| crystal | space group | theory | result |
|---|---|---|---|
| Cu2Au4Ge | Cmmm | r2SCAN | dNN(Cu–Ge) 2.51 angstrom; dNN(Au–Ge) 2.63 angstrom; dNN(Cu–Au) 2.68 angstrom |
| Fe2Al13 | P-1 | r2SCAN | dNN(Fe–Al) 2.59 angstrom; nearest-neighbour Al–Al distance 2.62 angstrom |
| NaCd2ScF8 | Cmmm | r2SCAN | dNN(Sc–F) 2.01 angstrom; dNN(Na–F) 2.17 angstrom; dNN(Cd–F) 2.19 angstrom |
| C12H24Cl4CuN6O8S2 | P-1 | r2SCAN+rVV10 | dNN(H–O) 0.97 angstrom; dNN(N–H) 1.01 angstrom; dNN(H–C) 1.08 angstrom; dNN(N–C) 1.35 angstrom; nearest-neighbour C–C distance 1.38 angstrom; dNN(O–S) 1.46 angstrom |
| Zn3(BO3)(PO4) | P-6 | r2SCAN | dNN(B–O) 1.37 angstrom; dNN(P–O) 1.53 angstrom; dNN(Zn–O) 1.91 angstrom |
| Hf3Re2Tl | P4/mmm | r2SCAN | dNN(Hf–Re) 2.78 angstrom; dNN(Hf–Tl) 3.09 angstrom |
| ordered Cs0.5Rb0.5InI3 | R3 | r2SCAN+rVV10 | dNN(In–I) 2.94 angstrom; dNN(Rb–I) 3.76 angstrom; dNN(Cs–I) 3.86 angstrom |
| RaSrN4 | C2 | r2SCAN | nearest-neighbour N–N distance 1.24 angstrom; dNN(Sr–N) 2.52 angstrom; dNN(Ra–N) 2.73 angstrom |
| Ca3MgIn2 | P4/mmm | r2SCAN | dNN(Ca–In) 3.30 angstrom; dNN(Ca–Mg) 3.43 angstrom |
| C3H7BaN3O3S3 | P21/c | r2SCAN+rVV10 | dNN(O–H) 0.98 angstrom; dNN(N–H) 1.03 angstrom; dNN(C–N) 1.32 angstrom; dNN(C–S) 1.70 angstrom; dNN(Ba–O) 2.78 angstrom |
| BaRhSn | P21/c | r2SCAN | dNN(Rh–Sn) 2.57 angstrom; dNN(Ba–Rh) 3.04 angstrom |
| Ba4LaRu3O12 | Cm | r2SCAN | dNN(Ru–O) 1.90 angstrom; dNN(La–O) 2.33 angstrom; dNN(Ba–O) 2.66 angstrom |